Simulation summary

Within transition-state theory on r²SCAN+rVV10, the reaction Si-N + H2O → Si-OH + H-N of one molecule with one Si-N bond in Hf₂Si₂O₅N₂ in the amorphous state (at one 1.78 Å bond picked for a low transition state and for a low product, with the attacked Si bonded to 3 O and 1 N, and the leaving N to 3 Si at angles of 116° and 120° to the bond) (remark: not checked against measurements; a learned potential made the glass; rough, as the saddle's unstable mode wasn't resolved; no tunnelling or back reaction) is found to have a log10 of the frequency factor in s⁻¹ at 25 °C, zero-point term included of 13.9, a log10 of the frequency factor in s⁻¹ at 400 °C, zero-point term included of 13.3 and a log10 of the frequency factor in s⁻¹ at 900 °C, zero-point term included of 13.2.